formula	case	theory	remark	¹⁷O quadrupole coupling C_Q (eQV_zz/h) [MHz]
amorphous Ga-Zn oxide (Ga:Zn = 1:1)	O atom (bonded to 2 Ga and 1 Zn; 3.78 Å from the defect) at interstitial H (charge +1; as a hydroxyl; nearest metals Zn at 2.3 Å, Zn at 2.4 Å, Zn at 2.4 Å, Zn at 2.6 Å and Ga at 3.6 Å)	HSE06 on r2SCAN geometries	such values missed their lab check; a learned potential made the glass	-5.79